compound  functional  Zn-L bond length in the reactant (L = leaving ligand, bound through Cl) [Å]  total Wiberg-Mayer bond order to the leaving ligand  relaxed bond force constant k_relaxed for the bond that dissociates [N/m]  sum of Bader atomic charges over the leaving ligand in the reactant [e]  electronic dissociation energy to unrelaxed fragments [kJ mol⁻¹]
gas-phase reaction ZnClBr → ZnBr + Cl  PBE0-D3(BJ)  2.071  0.50  268  -0.56  428